Crystal & Space group & Method & Mean distance from the Sr site to its 9 nearest neighbours [Å] \\
\hline
monoclinic SrAs₂ & No. 11 & GGA-PBEsol & 3.214 \\
SrC2 & C2/m & GGA-PBEsol & 2.868 \\
monoclinic Sr₂SeS₂ & No. 12 & r²SCAN & 3.217 \\